DFT results

[r2SCAN molecular dynamics] reconstructed bare β-Ga₂O₃(010), recoil ejection of Ga from the surface, kick 50° from the outward normal at a random open azimuth to the Ga atom, which has 4 Ga-O bonds to the surface and lies 0.29 Å below the highest atom, 1.37 nm² cell at 0 K, one trajectory after a recoil of 20.55 eV: net upward shift of the gallium atom 97.96 fs into the trajectory = 3.50 Å, net upward shift of the gallium atom 117.53 fs into the trajectory = 4.01 Å, net upward shift of the gallium atom 139.33 fs into the trajectory = 4.53 Å